Simulation summary

c-boron phosphide | GLLB-SC | hole effective mass m_h* harmonically averaged over directions 0.282 m₀
GaBP2 in P3m1 | rSCAN | hole effective mass m_h* harmonically averaged over directions 0.325 m₀
Mo2 S1 Se2 Te5 W2 in Cm, +2.4% biaxial strain in the (100) plane, other dimensions held | r²SCAN+rVV10 | hole effective mass m_h* harmonically averaged over directions 1.090 m₀ | direction-averaged in-plane stress σ_ip (positive for tension) 4.141 GPa
BiAl3O6 in Pm | PBEsol | hole effective mass m_h* harmonically averaged over directions 1.177 m₀
Ge1 Hf1 O8 Ti2 in Pmm2, -3% biaxial strain in the (001) plane, other dimensions held | rVV10 | hole effective mass m_h* harmonically averaged over directions 2.042 m₀ | strain energy E_s 29.64 meV per atom | direction-averaged in-plane stress σ_ip (positive for tension) -14.78 GPa
rock salt strontium sulphide, +1% uniaxial strain along [001] | PBEsol | hole effective mass m_h* harmonically averaged over directions 0.502 m₀ | strain energy E_s 0.908 meV per atom | tension-positive uniaxial stress 1.087 GPa
Cd2 Mg1 S1 Te2 in Imm2 | LDA | hole effective mass m_h* harmonically averaged over directions 0.248 m₀ | VRH shear modulus G 13.57 GPa | E_VRH 37.56 GPa | ν_H 0.383 | v_L (polycrystal) 3.737 km/s
LaYO3 (lanthanum yttrium oxide) in C2/m, -3% biaxial strain in the (001) plane, other dimensions held | r2SCAN | hole effective mass m_h* harmonically averaged over directions 2.003 m₀ | strain energy E_s 31.23 meV per atom | direction-averaged in-plane stress σ_ip (positive for tension) -11.40 GPa
Ge1 O4 Pb1 Rb2 in C2, on the lattice of Cs2PbGeO4 | mBJ (remark: doubtful) | hole effective mass m_h* harmonically averaged over directions 7.699 m₀
HfZrS4 (hafnium zirconium sulfide) in P-3m1, -2.4% uniaxial strain along [1-100] | LDA (VWN) | hole effective mass m_h* harmonically averaged over directions 0.532 m₀
Ba2TiSnO6 (barium titanium tin oxide) in Pmm2, +2.4% biaxial strain in the (100) plane | PBE (remark: doubtful) | hole effective mass m_h* harmonically averaged over directions 1.181 m₀
cubic antiperovskite Ca3NSb, on the lattice of Ca3NBi | LDA | hole effective mass m_h* harmonically averaged over directions 0.139 m₀ | VRH shear modulus G 53.60 GPa | E_VRH 124.8 GPa | second-order elastic constant C11 135.9 GPa | second-order elastic constant C12 24.92 GPa